Simulation summary

intermetallic Zr2V3Au3 (space group P6_3/mcm, #193) by PBE => lattice constant a 8.091 Å, lattice constant c 5.225 Å